Simulation summary

A statistically disordered mixed crystal of Sc<sub>0.733</sub>Zr<sub>0.267</sub>Si (Cmcm, #63) was studied in DFT (r2SCAN), where its volume equals 17.9 Å³/atom. Within hybrid DFT (HSE06), monoclinic RhSbTe<sub>4</sub> (P2/m, #10) is found to have a calculated layer band gap of 0.19 eV. The (01-12) facet of rhombohedral MgIrF<sub>6</sub> (R-3, #148) (terminated by a half layer of F over 2 F and MgIr, from the bulk band edges) was studied in hybrid DFT (HSE06), where its ionization energy equals 9.38 eV. The (211) surface of TmNiB4 (Pbam) (ending in TmNiB4 over TmNiB4) was studied in DFT (r2SCAN), where its tensile surface stress averaged over directions equals 2.6 N/m. Within DFT (r2SCAN), the (1 1 0) facet of monoclinic Pd<sub>2</sub>PbBi (Cm, #8) (terminated by Pd over Bi and, on the other side, terminated by Pd over Pb) is found to have a mean surface energy of 0.66 J/m² and a mean tensile surface stress averaged over directions of 1.4 N/m. The v<sub>Hf</sub>–P<sub>Si</sub> pair in tetragonal hafnium(IV) silicate (I4<sub>1</sub>/amd, #141) was studied in hybrid DFT (HSE06) (remark: P_Si–v_Hf can rearrange into a lower defect), where its binding energy (positive if they attract) (between neutral defects) equals 5.67 eV. Within DFT (r2SCAN), the (1 0 1) facet of tetragonal Cu<sub>2</sub>BeGeSe<sub>4</sub> (I-42m, #121) (terminated by a half layer of Be over Se) is found to have an outer atoms move out from slab middle (Be) of -2.07 Å. Within DFT (r2SCAN), a statistically disordered mixed crystal of Si<sub>0.967</sub>Sn<sub>0.033</sub> (Fd-3m, #227) is found to have a mean nearest neighbour distances (Si–Si) of 2.36 Å and a mean nearest neighbour distances (Si–Sn) of 2.54 Å. Within DFT (r2SCAN), the (1 0 1) facet of monoclinic BaSr<sub>4</sub>O<sub>5</sub> (C2/m, #12) (terminated by BaSr<sub>4</sub>O<sub>5</sub> over BaSr<sub>4</sub>O<sub>5</sub>) is found to have a filled surface states above valence top of 0.23 eV, an empty surface states below conduction bottom of 0.28 eV and a tensile surface stress averaged over directions of 1.7 N/m. The (0 0 1) facet of tetragonal BaCe<sub>2</sub>FeS<sub>5</sub> (I4/mcm, #140) (terminated by 0.5 Ba (out of BaFe) over 2 S and, on the other side, terminated by Ba<sub>0.5</sub>Fe (out of BaFe) over 2 S) was studied in DFT (r2SCAN), where its mean surface energy equals 0.85 J/m² and its mean tensile surface stress averaged over directions equals 0.1 N/m. The (0 1 0) facet of orthorhombic Ca<sub>5</sub>Ga<sub>2</sub>Sb<sub>6</sub> (Pbam, #55) (terminated by a half layer of Ca over Ca and Sb, from the bulk band edges) was studied in r²SCAN+rVV10, where its electron affinity equals 2.95 eV. Within DFT (r2SCAN), the (1 1 0) facet of tetragonal Y<sub>2</sub>Au<sub>2</sub>In (P4/mbm, #127) (terminated by a half layer of In over Y) is found to have a surface energy of 1.23 J/m2. Within hybrid DFT (HSE06), the F<sub>O</sub> defect in monoclinic indium trinitrate (Cc, #9) (at (0.04, 0.33, 0.81), Wyckoff 4a) is found to have a transition level above valence band (+1/0) of 1.86 eV, a transition level below conduction band (+1/0) of 3.44 eV, a transition level above valence band (0/-1) of 2.73 eV and a transition level below conduction band (0/-1) of 2.57 eV. Within hybrid DFT (HSE06), the (0001) surface of WMoS4 (P-3m1) (ending in S over W, S, S and Mo, from the bulk band edges) is found to have an ionization energy of 5.54 eV. Within r²SCAN+rVV10 with HSE06 band edges, the Y<sub>Al</sub> defect in triclinic Ba<sub>2</sub>YAlSe<sub>5</sub> (P-1, #2) (at the defect's most favorable μ limit) is found to have a formation energy with Fermi level in mid gap of 1.73 eV. The Si<sub>i</sub> defect in β-trisilicon tetranitride was studied in r²SCAN with HSE06 band edges (remark: further charges may be stable), where its emission width at 300 K (electron capture at charge +2) equals 0.55 eV. F on O's site in Bi2Te2O5(TeO3)2 (P21/c) (site 4e at 0.06 0.65 0.34) was studied in hybrid DFT (HSE06), where its transition level above valence band (+1/-1) equals 2.75 eV and its transition level below conduction band (+1/-1) equals 1.31 eV. Within DFT (r2SCAN), the (0001) facet of trigonal Hf<sub>2</sub>ZrC<sub>3</sub> (P-3m1, #164) (terminated by a half layer of Zr over C) is found to have a surface energy of 4.05 J/m2. The (0 1 1) facet of orthorhombic La<sub>6</sub>BO<sub>6</sub>N<sub>3</sub> (Cmcm, #63) (terminated by ON (out of LaO<sub>2</sub>N) over LaO (out of LaO<sub>2</sub>N) and La) was studied in DFT (r2SCAN), where its outer atoms move out from slab middle (N) equals -0.03 Å and its outer atoms move out from slab middle (O) equals -0.17 Å. The (10-11) facet of rhombohedral Ti<sub>3</sub>Al<sub>4</sub>C<sub>6</sub> (R-3m, #166) (terminated by C over Ti and Al) was studied in DFT (r2SCAN), where its work function equals 4.73 eV. The (10-1) surface of La3BiAsO (P21/m) (ending in Bi over 2 La) was studied in r²SCAN+rVV10, where its surface energy equals 1.09 J/m2. Within r²SCAN+rVV10, the (0 0 1) facet of tetragonal Ba<sub>2</sub>HfTe<sub>2</sub>S<sub>2</sub> (I4/mmm, #139) (terminated by Te over Ba, from the bulk band edges) is found to have an ionization energy of 4.89 eV. N on Se's site in 3R-MoSeS (R3m) (in the growth that favours it most) was studied in r²SCAN+rVV10 with HSE06 band edges, where its formation energy with Fermi level at valence band top (charge 0) equals 1.48 eV and its formation energy with Fermi level at valence band top (charge -1) equals 1.55 eV. The Cl<sub>O</sub> defect in cubic Mg<sub>6</sub>ZrO<sub>8</sub> (Fm-3m, #225) (24e (0.24, 0, 0)) was studied in r²SCAN with HSE06 band edges (remark: further charges may be stable; The perfect crystal gains by a distortion that a defect or a carrier set off in another calculation, so it is probably unstable at 0 K, and these numbers are for the undistorted form), where its emission width at 300 K (hole capture at charge 0) equals 0.73 eV.